Computed values

[r²SCAN+rVV10] pristine Al(111), surface Al atom (bonded to 6 Al, and to N of the adsorbate; 0.6 Å above the adsorbate-free surface's top heavy atom; one of 2 alike) beside intact adsorbed Ti(NMe2)4, coverage 0.91 per nm² (remark: partly dissociated, with a bond stretched by over 18%): shortest Al–Al bond length = 2.80 Å, largest bonded Al–Al distance = 2.92 Å, surface–adsorbate Al–N bond length = 1.97 Å
[HSE06] rhombohedral Sb2Te3 (space group R-3m), interstitial Si (remark: an unsure finite-size correction; a lower state may be missing; spin-orbit coupling matters here, and is left out; a charge may not be stable; this method missed its lab check): (+2/+4) defect level above the top of the valence band = 0.02 eV, (+2/+4) defect level below the bottom of the conduction band = 0.45 eV
[HISS] bixbyite In2O3 (space group Ia-3), Ru on In's site, on the In site with 6 O neighbours at a mean 2.18 Å, net spin 2 μB at charge +1 and 1 μB at charge 0 (remark: such values missed their lab check): optical ionization energy (vertical) for electron detrapping from charge 0 = 1.62 eV
[r²SCAN+rVV10//rev-vdW-DF2] H transfer to the surface (SiH2I2* → SiHI2* + H*) on the Si-terminated (112) slab of tetragonal MoSi2 with a preadsorbed F layer of 14.5 atoms nm⁻², 1.24 nm² cell (remark: the same calculation in rev-vdW-DF2 missed its lab check on clean surfaces' barriers; the layer has a lower arrangement that the search missed; the surface itself rearranges; the layer rearranges into a higher form than its reference, and a lower one may exist; may include a further rebuilding of the surface; the clean surface was searched harder than the layer; it binds differently on the clean surface): difference in gas-referenced transition-state energy between the covered and clean surfaces (covered − clean) = 1.14 eV
[HSE06 ΔSCF on r²SCAN geometries] monoclinic hafnium oxide (space group P21/c), complex formed by Hf-site Sc and O-site S, charge +1, on the O site with 3 Hf at 2.04 to 2.14 Å, atom: O with 1 S at 1.70 Å, 2 Hf at 2.14 to 2.22 Å and 1 Sc at 2.27 Å, 1.7 Å from the defect (remark: such values missed their lab check): O 1s XPS chemical shift vs. the equivalent site in the defect-free crystal = 2.27 eV, O 1s core-level shift with respect to the site-averaged pristine bulk value = 2.01 eV
[optB88-vdW on rev-vdW-DF2 geometries] bare rutile SnO2(110), ordered monolayer of the phosphonic acid C11H25O3P (R-PO(OH)2 → RPO3H* + H*, R = undecyl, H* on a surface anion), 2.33 molecules per nm², 1 per cell (remark: this kind of calculation missed its lab check; sensitive to the slab's thickness; such changes were mostly too negative; protons moved, so the layer isn't quite the equation's product): vacuum level shift ΔE_vac on coating, excluding band bending = -1.20 eV
[r²SCAN+rVV10] slab of Si(001) with an otherwise unterminated 2×1 surface, loss peak (mostly the Si-H stretch of SiH bonded to two Si and Sn) in the infrared difference spectrum (after less before, reacting groups only, field normal to the surface, 20 cm-1 line width) of the step H* + H* → H2(g) (at the two atoms of one dimer (Si-H and Sn-H)), 2.4 nm² cell (remark: the product may have lower forms): harmonic normal-mode frequency = 2166 cm-1
[r²SCAN on r²SCAN+rVV10 geometries] Ru(0001), with a quarter layer of O in hcp hollows (2×2), surface Ru atom (bonded to 9 Ru, and to 2 C of the adsorbate; 1.0 Å below the adsorbate-free surface's top heavy atom) beside intact adsorbed Pt(MeCp)Me3, coverage 0.99 per nm² (remark: partly dissociated, with a bond stretched by over 18%): net Bader charge of the ruthenium atom in the ground state = 0.09 e, Bader charge on core-ionised Ru, counting the hole's positive charge = -0.20 e
[r²SCAN+rVV10] monoclinic HfO2, space group P21/c, with Mg on 3.12% and W on 3.12% of cation sites, stress-free, one quasi-random Hf30MgWO64 cell: Z*(Mg), mean = 2.37 e, Z*(Hf), mean = 5.15 e, Z*(W), mean = 6.66 e, Z*(O), mean = -2.55 e
[HISS] monoclinic zirconia, O self-interstitial, net spin 1 μB at charge -1 and 0 μB at charge -2 (remark: one charge is never the lowest (negative U); the host also self-traps holes; such values missed their lab check): emission linewidth at 0 K for hole capture by the -2 charge state = 0.58 eV
[r²SCAN+rVV10//rev-vdW-DF2] COOH* on Ir(211) at an EtCp precoverage of 1.6 nm⁻², 1.82 nm² cell (remark: the same calculation in rev-vdW-DF2 missed its lab check on clean surfaces; the clean surface's cell may differ in width): shift in adsorption energy vs. the clean surface (positive if weaker) = 0.01 eV
[r²SCAN+rVV10] a free-standing (101) film of 8 cation layers cut from polar orthorhombic (Pca21) Hf0.5Zr0.5O2, polar axis c, Hf and Zr in alternate planes, 1×2 cell, with 1 × (O²⁻ added on the positive face and O²⁻ taken off on the negative face) per 74 Å² cell (remark: not checked against measurements): average bond length in cation layer 1 from the positive polar surface = 2.046 Å, average bond length in cation layer 2 from the positive polar surface = 2.126 Å, average bond length in cation layer 3 from the positive polar surface = 2.139 Å, average bond length in cation layer 4 from the positive polar surface = 2.139 Å, average bond length in cation layer 5 from the positive polar surface = 2.141 Å, average bond length in cation layer 6 from the positive polar surface = 2.139 Å
[r²SCAN ΔSCF] 4H-silicon carbide, Au interstitial, 4H polytype, charge +1, on the Si site with 4 C at 1.89 to 1.90 Å, atom: Au with 4 C at 2.05 to 2.44 Å and 1 Si at 2.27 Å, part of the defect (remark: such values missed their lab check, which had only other elements; the frozen core may make Au's shifts too large): Au 4f core-level binding energy shift relative to substitutional Au on the Si site in charge state -3 = 2.85 eV, initial-state contribution to the Au 4f core-level shift relative to substitutional Au on the Si site in charge state -3 = 2.62 eV, Au 4f XPS shift due to final-state effects (referenced to gold substituting for silicon in the -3 charge state) = 0.23 eV
[ωB97X-D3(BJ)] gas-phase protolysis TiCpCl3 + HI → TiCl3I + CpH: r_Ti–I (new bond in product 1) = 2.50 Å, Mayer bond order of the new Ti-I bond in the first product = 1.30, q_Ti (Hirshfeld, product 1) = 0.36 e, length of the newly formed H–C bond in the second product = 1.11 Å, H–C Mayer bond order in the second product (new bond) = 0.92
[ωB97M-V/SMD//B3LYP-D4] reaction of H3PO4 with SiF3–OSiH3 (model compound for SiO2) that cleaves the Si–O linkage in aqueous solution, 2 further explicit waters, etchant at 1 mol/L, associative path (remark: this method missed its lab check): G(reactant complex) − G(separated reactants) at 25 °C = 23.5 kJ/mol, free-energy difference at 25 °C (first intermediate, an adduct, minus separated reactants) = 10.6 kJ/mol, ΔG_TS2 relative to the free reactants (Si-O bond forming, T = 25 °C) = 41.0 kJ/mol, Gibbs free energy of the second intermediate (adduct) relative to the separated reactants at 25 °C = 19.9 kJ/mol, Gibbs free energy of the third intermediate (adduct) relative to the separated reactants at 25 °C = 22.3 kJ/mol, Gibbs free energy of the fourth transition state (H transfer) relative to the separated reactants at 25 °C = 39.6 kJ/mol
[transition-state theory on rev-vdW-DF2//r²SCAN+rVV10] unpassivated Ge(100) p(2×2) surface with buckled dimers, reaction SiH3* → SiH2* + H* (further dissociation; following SiH3(NiPr2) → SiH3* + NiPr2*; the grafted Si is bonded to one Ge of the surface), 1.28 nm² cell (remark: not checked against measurements; a lower path may exist; a spin crossing wasn't calculated; a structure isn't fully relaxed; its electronic state is in doubt): lg(k/s⁻¹) at 100 °C = -4.8, lg(k/s⁻¹) at 200 °C = -1.0, lg(k/s⁻¹) at 300 °C = 1.5, lg(k/s⁻¹) at 400 °C = 3.3
[HSE06 on r²SCAN geometries] amorphous Ga-Zn-O with Ga:Zn = 1:2, O atom (bonded to 4 Zn; 2.88 Å from the defect) at an O vacancy (charge 0; the missing O was bonded to 1 Ga and 3 Zn; nearest metals Zn at 1.4 Å, Zn at 1.8 Å, Zn at 1.8 Å, Ga at 3.2 Å and Zn at 3.2 Å) (remark: such values missed their lab check; a learned potential made the glass; includes a lasting rearrangement of the glass): C_Q(¹⁷O) = -2.80 MHz
[rev-vdW-DF2] α-cristobalite SiO2(101) slab bearing 4.9 single silanols (≡Si-OH) per square nanometer of surface, band of the Si-O stretch of O bonded to Hf and Si (mixed with the Hf-O stretch of O bonded to Hf and Si; one mode per cell) at the reacting site before the step O-HfCl3* + tBuOH → O-HfCl2(OtBu)* + HCl (earlier: HfCl4 binds at O-H and loses Cl as HCl), 1.6 nm² cell: average bond length for the stretching mode = 1.631 Å
[r²SCAN + Kubo-Greenwood on PBEsol geometries] orthorhombic dicobalt silicide (space group Pnma), randomly distributed Si_Co substitutional defects, 12.0 per 100 lattice sites, or 18% of the Co sites, begun with parallel moments, atoms at rest, averaged over directions, two spin channels in parallel (remark: spin mixing could raise it; the host has few or slow carriers, so it may be off severalfold; any ferromagnetism of this host is weak, and may not be real; a cell changed shape, which a film might not allow; this functional tends to overestimate metals' moments): residual electrical resistivity = 206 micro-ohm cm, residual resistivity per unit defect concentration = 17 μΩ cm per % of sites
[DLPNO-CCSD(T)/CBS//B3LYP-D4 plus ωB97M-V/SMD solvation] Ge–H bond-breaking reaction of GeH2(SiH3)–H, a cluster model for SiGe, with NH2O⁻(aq), 3 further explicit waters, etchant at 1 mol/L, associative path (remark: this method missed its lab check; in ωB97M-V/SMD it lies below a neighboring minimum, so is no barrier from that side): G_rel of the 1st TS (forming Ge–O bond, 25 °C, zero at separated reactants) = 83.0 kJ/mol
[rev-vdW-DF2] dissociation of adsorbed CH3OH into adsorbed CH2OH and H on Rh(111) with 1.9 preadsorbed Cp ligands per nm², 1.57 nm² cell: C–H distance in the transition state, breaking bond = 1.51 Å, transition-state imaginary-mode wavenumber with immobile slab atoms, sign dropped = 886 cm-1, net Bader charge of the adsorbate at the transition state = -0.04 e, ZPE(TS) − ZPE(reactant state) = -0.15 eV
[r²SCAN+rVV10] single Cs atom on free-standing monolayer 1H-WSe2 with a V_WSe3 vacancy complex (one W and three neighbouring Se, cut from the upper face) (remark: this method missed its lab check): adsorption energy at the most stable site, relative to the isolated atom (positive = bound) = 2.93 eV, relative energy of the deepest site (zero: Cs atom in its bulk) = -2.16 eV, lowest-energy-site energy with respect to an adatom on the pristine monolayer = -1.47 eV
[TASK] As vacancy near the interface of Al0.25Ga0.75As strained in-plane to the GaAs(001) lattice, 2.1 Å into the Al0.25Ga0.75As from interface 1, at a site bonded to 1 Al + 3 Ga (remark: one site in one model; shallow levels aren't counted): most stable defect charge state with the Fermi energy at the valence-band maximum of GaAs = 1 e, charge state with the lowest formation energy for E_F at the CBM of GaAs = -3 e
[DD-RSH-CAM] hexagonal germanium dioxide, Ge-site Mo: classical CC-diagram barrier to nonradiative electron trapping by a defect of charge +2 = 2.11 eV